DFT results

| Formula | Space group | Case | Functional | Remark | Surface energy [J/m²] |
|---|---|---|---|---|---|
| Hf2TiRh3 | P4/mmm | (101) surface, 8.8 Å film | MS0 | doubtful: it includes the strain energy of another functional's geometry | 2.28 |
| Rb2TeCl6(101) surface | I4/m | 17.7 Å thick layer | mBEEF | doubtful: it includes the strain energy of another functional's geometry | 0.09 |
| FrLi2As(010) surface | Pmmn | 14.1 Å thick layer | BLYP | - | 0.19 |
| Tl4InBr5(100) surface | I4/m | 5.2 Å thick layer | vdW-DF3-opt1 | doubtful: it includes the strain energy of another functional's geometry | 0.21 |